Simulation summary

At the PBEsol level, the band of the Mo-Cl stretch of Cl bonded to Mo (mixed with the skeletal bend at Mo bonded to three Cl and two O; one mode per cell) at the reacting site before the step O-MoOCl3* + H2S → O-MoOCl2(SH)* + HCl (earlier: MoOCl4 binds at O-H and loses Cl as HCl) on α-cristobalite SiO2(101) with 4.9 single silanols per nm² (1.6 nm² cell) (remark: not checked against measurements; less sure, as it couples to atoms that were held) shows an IR intensity per cell from the dynamic dipole normal to the surface of 1.8 km/mol.